Calculated properties

[r2SCAN] Ni2Ca3As4 in C2/m, no. 12: interband ε2 at 0.5 eV = 11, interband ε2 at 0.75 eV = 9.3, interband ε2 at 1 eV = 8.6, interband ε2 at 1.25 eV = 11, interband ε2 at 1.5 eV = 16, interband ε2 at 2 eV = 19